At the r²SCAN+rVV10 level, a film of CaF₂(111) (Fm-3m) on SrTiO₃(100) (Pm-3m), lattice match 3 shows a work of interfacial separation of 0.598 J/m2, a minimum atom–atom distance between film and substrate of 2.02 Å and an interfacial dipole shift of -0.354 eV.
According to r2SCAN, HfNF (space group P2₁/m) (species: O2, start: crystal) has an O₂ mass uptake (step 1) of 1.5 %.
According to HSE06 with spin–orbit coupling, the junction between Ga₀.₄₃₇₅In₀.₅₆₂₅As and In₀.₁₈₇₅Al₀.₄₃₇₅Ga₀.₃₇₅As₀.₆₂₅Sb₀.₃₇₅, strained to InP (001) has a conduction band offset (In0.1875Al0.4375Ga0.375As0.625Sb0.375 relative to Ga0.4375In0.5625As) of 0.738 eV, a valence band offset (Ga0.4375In0.5625As relative to In0.1875Al0.4375Ga0.375As0.625Sb0.375) of -0.141 eV, a calculated band gap of Ga0.4375In0.5625As of 0.601 eV and a calculated band gap of In₀.₁₈₇₅Al₀.₄₃₇₅Ga₀.₃₇₅As₀.₆₂₅Sb₀.₃₇₅ of 1.20 eV.
At the HSE06 with spin–orbit coupling level, InAs/Al0.4375Ga0.5625As0.0625Sb0.9375 on InAs(001) shows a conduction band offset (Al₀.₄₃₇₅Ga₀.₅₆₂₅As₀.₀₆₂₅Sb₀.₉₃₇₅ relative to InAs) of 1.24 eV, a valence band offset (InAs relative to Al₀.₄₃₇₅Ga₀.₅₆₂₅As₀.₀₆₂₅Sb₀.₉₃₇₅) of -0.404 eV, a calculated band gap of InAs of 0.300 eV and a calculated band gap of Al₀.₄₃₇₅Ga₀.₅₆₂₅As₀.₀₆₂₅Sb₀.₉₃₇₅ of 1.13 eV.